Simulation summary

According to r2SCAN+rVV10, cubic CaSe(100) grown on tetragonal AgInSe2(101) has an ideal work of separation (W_sep) of 0.357 J m-2, a shortest interatomic distance across the interface of 2.77 Å and a dipole-induced potential shift at the interface of -1.03 eV.

At the r2SCAN+rVV10 with HSE06 band edges level, the tetragonal SnO(001)/orthorhombic Zn2SnO4(001) [spinel (100)] interface shows a valence band discontinuity ΔEv (positive if higher in SnO) of 1.89 eV and a conduction band discontinuity ΔEc (positive if higher in SnO) of -0.685 eV.

At the r2SCAN+rVV10 level, Im-3m V(110) on Pmn21 Cu2CdGeS4(010) shows a shortest interatomic distance across the interface of 2.27 Å and a dipole-induced potential shift at the interface of 0.543 eV.

According to r2SCAN+rVV10, P63/mmc Lu(10-10) on Pnna GeAsSe(001) (remark: this method failed a lab check: work of separation) has an ideal work of separation (W_sep) of 2.79 J m-2.

According to r2SCAN+rVV10 with HSE06 band edges, Cmcm CsCuO(010) on F-43m YNiSb(110), fit 2 has a valence band discontinuity ΔEv (positive if higher in CsCuO) of -1.41 eV and a conduction band discontinuity ΔEc (positive if higher in CsCuO) of 0.378 eV.

According to r2SCAN+rVV10, P4/ncc Sr3SiO5(110) on Cmc21 Si2N2O(110) has an ideal work of separation (W_sep) of 1.87 J m-2, a shortest interatomic distance across the interface of 1.60 Å and a dipole-induced potential shift at the interface of -2.75 eV.

At the r2SCAN+rVV10 level, bcc Na(100) grown on cubic NbC(100) shows an ideal work of separation (W_sep) of 0.781 J m-2, a shortest interatomic distance across the interface of 2.46 Å and a contact potential difference (CPD) of -1.07 eV.

At the r2SCAN+rVV10 with HSE06 band edges level, the rhombohedral RbNdS2(0001)/hexagonal MoSe2(0001) interface (remark: 4f levels left out) shows a valence band discontinuity ΔEv (positive if higher in RbNdS2) of 0.724 eV and a conduction band discontinuity ΔEc (positive if higher in RbNdS2) of 2.40 eV.

According to r2SCAN+rVV10, fcc Pt(100) grown on orthorhombic FeB(210) has an ideal work of separation (W_sep) of 4.77 J m-2, a shortest interatomic distance across the interface of 2.03 Å and a contact potential difference (CPD) of 0.660 eV.

At the r2SCAN+rVV10 with HSE06 band edges level, P4/nmm ThOS(001) on P21/m HfS3(001) shows a valence band discontinuity ΔEv (positive if higher in ThOS) of -0.0766 eV and a conduction band discontinuity ΔEc (positive if higher in ThOS) of -0.167 eV.

At the r2SCAN+rVV10 with HSE06 band edges level, P-3m1 Er2O2Se(0001) on Fd-3m Si(111), fit 2 (remark: 4f levels left out) shows a valence band discontinuity ΔEv (positive if higher in Er2O2Se) of -1.71 eV and a conduction band discontinuity ΔEc (positive if higher in Er2O2Se) of 0.150 eV.

According to r2SCAN+rVV10 with HSE06 band edges, In2Se3-oct on BiITe has a conduction band discontinuity ΔEc (positive if higher in In2Se3-oct) of -0.653 eV.